[DFT (r2SCAN)] InAl2P2As (Imm2) (remark: doubtful): hole mass (harmonic mean over directions) = 0.535 m_e
[DFT (PBEsol)] CuNbO3 (C2/m), +2.4% biaxial strain in the (001) plane: energy relative to the unstrained cell = 4.519 meV/atom, mean in-plane stress, positive in tension = 2.230 GPa
[DFT (PBEsol)] intermetallic MgFeGa (I4mm) (remark: not the ground state): magnetic moment = 0.20 μB/atom
[DFT (PBEsol)] ZrPdNiGe (zirconium palladium nickel germanide) (F-43m): formation energy = -0.57 eV/atom